Simulation summary

According to HSE, the vacancy-H pair (V_{Al}–H_{i}) in aluminium nitride (charge -1, spin 1/2, about Cs symmetry, nucleus: Al with 4 N at 1.87 to 1.90 Å, 1.87 Å from the atom with the most spin) has a ²⁷Al quadrupolar coupling constant of 3.93 MHz, an EFG asymmetry parameter η of 0.04, an atomic spin population (Voronoi partitioning) of 0.001 electrons, a s-orbital spin population in the atom's PAW sphere of -0.003 electrons, a p contribution to the site's PAW-sphere spin magnetisation of -0.005 electrons and an integrated d spin density inside the atomic PAW sphere of 0.004 electrons.
According to DD-PBE0 on HSE06 geometries, Cl on O's site next to a vacancy of Al in α-Al2O3 (space group R-3c) (charge -1, spin 1/2, about C1 symmetry, nucleus: Al with 6 O at 1.85 to 1.97 Å, 3.01 Å from the atom with the most spin) has a ²⁷Al quadrupolar coupling constant of 1.64 MHz and an atomic spin population (Voronoi partitioning) of -0.001 electrons.